Calculated properties

Sb4S3Te3 [R3m]; MACE-MPA-0+D3(BJ) (machine-learned potential); lowest ω_opt(Γ) (< 0 if imaginary): 24.93 1/cm
monoclinic Si7C4Ge3 [Cm, #8]; PET-OMAD-S (machine-learned potential); lowest ω_opt(Γ) (< 0 if imaginary): 75.77 1/cm
alpha-PbO [P4/nmm, #129]; rev-vdW-DF2; lowest ω_opt(Γ) (< 0 if imaginary): 81.73 1/cm
SrBiO2I [Cmcm], -1.5% uniaxial strain along [100]; DFT-PBEsol; lowest ω_opt(Γ) (< 0 if imaginary): 58.88 1/cm